First-principles data

[transition-state theory on optB88-vdW//r2SCAN+rVV10] clean (100)-oriented TiN surface, (cyclopentadienyl)tris(dimethylamido)zirconium adsorbed on a full inhibitor layer of aniline (bound by aniline → C6H6N* + ½ H2; 4.5 per nm²), less one molecule per cell,, A = 1.78 nm², P = 10 Pa (remark: not checked against measurements; with estimated vibrations): log10 of the equilibrium fractional coverage by the intact molecule at 250 °C, ignoring reactions = -6.0
[transition-state theory on r2SCAN+rVV10] amorphous HfO2 with 6.7 OH per nm², HfCl4 adsorbed on a full inhibitor layer of pinacolborane (bound by HBpin + H* → BC6H12O2* + H2; 3.3 per nm²), 1.19 nm² cell, gas at 10 Pa (remark: not checked against measurements; one patch of a glass that a learned potential made; with estimated vibrations): log10 of the equilibrium fractional coverage by the intact molecule at 250 °C, ignoring reactions = -9.3
[transition-state theory on r2SCAN+rVV10] bare Cu(111), tricarbonyl(1,3-cyclohexadiene)ruthenium adsorbed on a full inhibitor layer of butanethiol (bound by BuSH → C4H9S* + ½ H2; 6.1 per nm²), 1.48 nm² cell, gas at 10 Pa (remark: not checked against measurements; with estimated vibrations): log10 of the equilibrium fractional coverage by the intact molecule at 250 °C, ignoring reactions = -11.4
[transition-state theory on ωB97M-V//r2SCAN+rVV10] methyl-terminated amorphous SiO2 with residual OH (2.8 Si-CH3 and 1.4 OH per nm²), a model of SiOCH, dicobalt hexacarbonyl tert-butylacetylene adsorbed on a full inhibitor layer of (dimethylamino)trimethylsilane (bound by SiMe3(NMe2) + H* → SiC3H9* + C2H7N; 0.7 per nm²), A = 1.45 nm², P = 10 Pa (remark: not checked against measurements; its electronic state is in doubt; one patch of a glass that a learned potential made; the slab may have a lower form; with estimated vibrations): log10 of the equilibrium fractional coverage by the intact molecule at 250 °C, ignoring reactions = -7.3
[transition-state theory on r2SCAN+rVV10] amorphous MoO3 with 4.1 OH per nm² (a model of molybdenum's native oxide), carrying the product of O-H* + MoF6 → O-MoF5* + HF, H2 adsorbed, 1.46 nm² cell, gas at 10 Pa (remark: not checked against measurements; one patch of a glass that a learned potential made; the precursor's own reaction is doubtful): log10 of the equilibrium fractional coverage by the intact molecule at 250 °C, ignoring reactions = -7.4
[transition-state theory on optB88-vdW//r2SCAN+rVV10] pristine Ru(0001), tris(acetylacetonato)ruthenium adsorbed on a full inhibitor layer of aniline (bound by aniline → C6H6N* + ½ H2; 1.9 per nm²), A = 1.57 nm², P = 10 Pa (remark: not checked against measurements; it binds more strongly between the inhibitors; rates may be too high at low temperature; with estimated vibrations): log10 of the equilibrium fractional coverage by the intact molecule at 250 °C, ignoring reactions = -4.4
[transition-state theory on optB88-vdW//r2SCAN+rVV10] pristine W(110), tetrakis(dimethylamido)zirconium adsorbed on a full inhibitor layer of aniline (bound by aniline → C6H6N* + ½ H2; 2.7 per nm²), A = 1.48 nm², P = 10 Pa (remark: not checked against measurements; with estimated vibrations): log10 of the equilibrium fractional coverage by the intact molecule at 250 °C, ignoring reactions = -4.7
[transition-state theory on rev-vdW-DF2//r2SCAN+rVV10] Mo(110)-(2×1)-O (0.5 ML, threefold hollow sites), tricarbonyl(trimethylenemethane)ruthenium adsorbed on a full inhibitor layer of butanethiol (bound by BuSH → C4H9S* + ½ H2; 5.0 per nm²), A = 1.82 nm², P = 10 Pa (remark: not checked against measurements; with estimated vibrations): log10 of the equilibrium fractional coverage by the intact molecule at 250 °C, ignoring reactions = -9.9
[transition-state theory on rev-vdW-DF2//r2SCAN+rVV10] β-Si3N4(0001) with 6.0 Cl and 6.0 NH per nm², RuO4 adsorbed, 1.50 nm² cell, gas at 10 Pa (remark: not checked against measurements): log10 of the equilibrium fractional coverage by the intact molecule at 250 °C, ignoring reactions = -9.7